According to rev-vdW-DF2, S-site Ge in free-standing 2H-MoS$_{2}$ single layer (remark: such values missed their lab check) has a trap level E$_{t}$ − E$_{v}$ (-/2-) of 1.92 eV, a trap depth E$_{c}$ − E$_{t}$ (-/2-) of -0.19 eV and an ε(-1/-2) − E$_{vac}$ of -4.24 eV. According to HSE06 ΔSCF, a C atom (bonded to 4 Si at 1.88 to 1.90 Å; 6.4 Å into the 4H-SiC from the interface at the Si face (0001) of 4H-SiC) in a stack of SiO2 on the polar faces of 4H-SiC (model 4) (remark: atoms' shifts narrowly missed their lab check; one small model of the interface) has a core-level shift (CLS) of C 1s from its mean binding energy at interior sites of the 4H-SiC of 0.00 eV. According to harmonic transition-state theory on r2SCAN+rVV10//rev-vdW-DF2, SiHCl$_{2}$* → SiCl$_{2}$* + H* on the Si-terminated tetragonal WSi$_{2}$(112) surface (remark: the same calculation in rev-vdW-DF2 missed its lab check on barriers) has a log10(k$_{f}$/s⁻¹) at 200 °C of 5.7, a log10(k$_{f}$/s⁻¹) at 300 °C of 6.8, a log10(k$_{f}$/s⁻¹) at 400 °C of 7.6 and a log10 of the reverse rate constant in s⁻¹ at 300 °C, per site at unit coverages of 3.4. According to HSE06 + Boltzmann transport with a constant mean free path, Ir5Sn7 (I4mm) (r2SCAN structure) (remark: the same calculation in r2SCAN missed its lab check) has an ordinary R$_{H}$ (B ∥ a, B → 0, 295 K) of 12.9 ×10⁻¹⁰ m³/C, a normal Hall coefficient at 295 K in a weak magnetic field parallel to c (negative for n-type conduction) of 11.7 ×10⁻¹⁰ m³/C and an orientation-averaged normal Hall coefficient at 295 K (low field, negative for n-type conduction) of 12.5 ×10⁻¹⁰ m³/C. At the optB88-vdW//rev-vdW-DF2 level, oxygen adatom layer on the silicon-terminated TaSi$_{2}$(10$\bar{1}$2) surface (slab cell with a surface area of 1.53 nm²) (remark: not checked against measurements) shows an E$_{form}$ per adsorbate (mean, 0.7 nm⁻², O$_{2}$(g) reference) of -4.04 eV and an E$_{form}$ per adsorbate (mean, 2.0 nm⁻², O$_{2}$(g) reference) of -4.02 eV. At the HSE06 ΔSCF on r2SCAN geometries level, a vacancy of Zr in HfZrO4 (Pc) (polar orthorhombic phase, Hf and Zr in alternate (001) planes, charge -2, atom: O with 1 O at 1.49 Å, 1 Zr at 2.13 Å and 2 Hf at 2.22 to 2.80 Å, 2.1 Å from the defect) (remark: such values missed their lab check) shows an oxygen 1s core-electron binding energy minus its value at the same site in the defect-free lattice of 1.85 eV and a ΔE$_{B}$(O 1s) relative to the perfect-crystal O site average of 1.62 eV. According to transition-state theory on r2SCAN+rVV10, the etch step (*Si)2SiF2 → the surface without it + SiF2(g) (SiF2 leaving; once the site has reacted with 1 F2) on Si(111), with one F on each top Si atom (1.15 nm² cell) (remark: this method missed its lab check on barriers; a lower path may exist; an adsorbed atom starts beneath the surface; the products lie above the transition state) has a log10 k for crossing the barrier at 25 °C (k in s⁻¹) of -26.4, a log10 k for crossing the barrier at 250 °C (k in s⁻¹) of -8.4 and a log10 k for crossing the barrier at 600 °C (k in s⁻¹) of 1.2. According to r2SCAN, a Ga atom (bonded to 4 O at 1.84 to 1.94 Å) in In-Ga-Zn oxide (amorphous, 1:3:2 metal atomic ratio) (melt-quench model no. 3, without defects) (remark: such values missed their lab check; a learned potential made the glass) has a gallium-71 quadrupolar coupling C_Q of 33.0 MHz and an electric field gradient asymmetry parameter of 0.17. At the ωB97X-D3(BJ) level, gaseous MoCl(NCMe) (name: (acetonitrile)chloromolybdenum) (remark: a ground state's spin is unsure) shows a distance between the molybdenum and chlorine atoms of 2.343 Å, a distance between the molybdenum and nitrogen atoms of 2.136 Å and a Cl–Mo–N valence angle of 180 °. At the TASK level, an O vacancy near the interface of SiO$_{2}$ on Si$_{0.75}$Ge$_{0.25}$(001) strained to Si (d = 2.1 Å from interface 2 into a-SiO$_{2}$, local coordination 2 × Si) (remark: one site in one model; one charge is only metastable; the same calculation in HSE06 missed its lab check) shows a defect transition level (+2/+1) above E$_{V}$ of Si$_{0.75}$Ge$_{0.25}$ of -1.15 eV, a defect transition level (+2/0) above E$_{V}$ of Si$_{0.75}$Ge$_{0.25}$ of -2.17 eV and a defect transition level (+1/0) above E$_{V}$ of Si$_{0.75}$Ge$_{0.25}$ of -3.19 eV. At the LAK on r2SCAN geometries level, an O atom (bonded to 3 Ga; 2.75 Å from the defect) at interstitial H (charge -1; as H on metal; nearest metals Ga at 1.6 Å, Ga at 2.6 Å, Ga at 3.1 Å, Ga at 3.2 Å and Ga at 3.3 Å) in amorphous In-Ga oxide (In:Ga = 1:5) (remark: such values missed their lab check; a learned potential made the glass; usually not the lowest form at this charge) shows a ¹⁷O NMR quadrupolar coupling parameter C_Q of 5.67 MHz. According to r2SCAN+rVV10, (cyclopentadienyl)tris(dimethylamido)hafnium adsorbed on a full inhibitor layer of diethyl sulfide (bound by Et2S → C2H5S* + C2H5*; 2.5 per nm²) on Ru(0001) (clean surface) (in-plane cell area 1.57 nm²) has a shortest distance from the molecule's Hf to an inhibitor's H of 3.16 Å, a Δz of the precursor's Hf from the undisturbed layer's top heavy atom, positive above it of 2.7 Å and a q$_{Bader}$ of the adsorbed molecule of 0.01 e.